Task: estimate the DFT (r2SCAN) result for CrWMo$_{2}$Pt$_{8}$ in I4/mmm (remark: doubtful: the cell and its end members may not have kept one structure).
Answer: formation energy referenced to the P4/mmm phases of WMoPt$_{4}$ and CrMoPt$_{4}$ -37.89 meV per atom